Simulation summary

We ran LAK on Al12Mn (Im-3, cubic) and found that its density of states within about 0.4 eV of the Fermi energy is 0.254 states/eV per atom.
We ran OFR2 on Sc2GeN (P63/mmc, hexagonal) and found that its density of states within about 0.2 eV of the Fermi energy is 0.284 states/eV per atom.
We ran GGA-PBEsol on 3C-silicon carbide (+1% (111) biaxial strain) and found that its calculated direct gap E_g,dir is 4.364 eV. In experiments on unstrained SiC (3C, F-43m), the smallest direct gap is 6.0 eV (298 K).
We ran r2SCAN+rVV10 on Hf4SnS8Te2 (P3m1) and found that its bulk elastic modulus is 34 GPa.
When AlAgCoTi (I-4m2, tetragonal) is calculated with PET-OMat-S (machine-learned potential) (remark: without LO-TO splitting), the top zone-centre optical mode is 344 cm^-1.
When Au3CoC6N6 (P-31m, trigonal) is calculated with GGA-PBEsol (remark: doubtful: two programs disagree under PBEsol), the m_h* (harmonic average over directions) is 0.678 m₀.
We ran GGA-PBEsol on SnPb4SeTe4 (I4/mmm, tetragonal) (remark: doubtful: the gap is so narrow that the bands may be inverted) and found that its m_h* (harmonic average over directions) is 0.085 m₀.
We ran r²SCAN on Li2AuTaSe2S2 (Fmm2) and found that its m_h* (harmonic average over directions) is 1.103 m₀.
We ran r2SCAN+D3(BJ) on 4Hb-TaSe2 (P63/mmc) (-2.4% biaxial strain in the (10-10) plane) and found that its lattice parameter c is 24.61 Å, its crystal density is 8.914 g/cc, its mean nearest-neighbour distance is 2.576 Å, its shortest Se–X distance (X in the first shell) is 2.575 Å, its d_max from Se to its first coordination shell is 2.601 Å and its relative change in the (10-10) interplanar spacing is 0.848 %. Experimentally, unstrained TaSe2 (4H(b), P63/mmc) has a = 3.46, c = 25.18 Å. Experimentally, unstrained TaSe2 (α) has a density of 8.6 g/cm³.
We ran GGA-PBEsol on GeHgS2 (P3m1, trigonal) and found that its lowest optical phonon frequency at Γ (imaginary shown as negative) is 16.42 cm^-1.
We ran HISS on Lu2NBi (P4/nmm, tetragonal) (4 GPa) (remark: doubtful: the k-points may have missed a band edge, or a crossing of bands) and found that its calculated direct gap E_g,dir is 0.240 eV.
When ScPtAg2 (P4/mmm) is calculated with GGA-PBEsol, the ΔH_f is -0.46 eV per atom.